Simulation summary

- GaMgNiSr [R3m]: r²SCAN calculated band gap 0.00 eV
- Al2As3In [Pmn21]: PBEsol0 calculated band gap 2.16 eV
- I6MnNa2Sn [R3]: GGA-PBEsol calculated band gap 1.07 eV
- Ti3VC2As2 [P3m1]: r²SCAN calculated band gap 0.00 eV
- AgAu2Pd2Sn [P-4m2]: HSE calculated band gap 0.00 eV
- ordered AlP0.5As0.25Sb0.25 [Pmm2], at 0.5 GPa: HSE calculated band gap 1.12 eV
- As2BaHfO8 [C2/m]: GW (G0W0@HSE06) calculated band gap 7.26 eV
- CSn13 [I-4m2]: LDA calculated band gap 0.00 eV
- Cs2RbRhCl6 [Fm-3m]: DD-r2SCANH calculated band gap 5.50 eV
- LaMg2Zn2 [C2/m]: HSE (remark: doubtful: it relaxed to a cell whose proportions differ from the given one's by over 8%) calculated band gap 0.00 eV
- HfMg2O4 [C2/m], -2.25% biaxial strain in the (100) plane: HSE calculated band gap 5.67 eV
- C2CuNa [P4/mmm]: mBJ calculated band gap 1.44 eV
- InAlPSb [Pmm2]: r²SCAN calculated band gap 0.65 eV
- KLuSe2 [P-3m1], +2% biaxial strain in the (10-10) plane: HSE calculated band gap 2.86 eV
- H6IrKPb [P3m1]: PBEsol+SOC calculated band gap 1.67 eV
- MgPd2V [P4/mmm]: WC calculated band gap 0.00 eV
- Ba2I2MgTe2 [I4/mmm]: HSE calculated band gap 1.67 eV
- ordered In0.25Ga0.75P0.5As0.5 [Pm], on the lattice of InGa3P2Sb2: AM05 calculated band gap 0.00 eV
- Cd2STe2Zn [I-4m2]: HSE calculated band gap 1.52 eV
- Al4As2NP [P-42m], +2% biaxial strain in the (001) plane: HSE calculated band gap 0.74 eV
- CN [Pnnm], -1% uniaxial strain along [010]: B3LYP calculated band gap 5.79 eV
- rock-salt CsF [Fm-3m], +2.25% biaxial strain in the (001) plane: HSE06@PBE calculated band gap 7.20 eV; vs measured: unstrained CsF (rocksalt, Fm-3m): band gap 9.9 eV
- Mo2Pb3Sb [Fmm2]: HSE calculated band gap 0.00 eV
- LiPbRhZr [F-43m]: DD-r2SCANH calculated band gap 1.56 eV